First-principles data

formula, space group, experimental value, method, result
Nb5O6, P4/mmm, -, r²SCAN, ΔH_f -2.25 eV/atom
V2NiCu, Ama2, -, r²SCAN, D_calc 7.61 g cm⁻³; cohesive energy 4.45 eV/atom; D(E_F) 0.869 per eV per atom
stannic sulfide, P4_2/nmc, SnS2 (P-3m1): band gap = 2.1 eV (n-type), r2SCAN+rVV10, computed bandgap energy 1.35 eV
Zr2SnO6, Pc, -, r2SCAN+rVV10, mean atomic volume 11.7 Å³/atom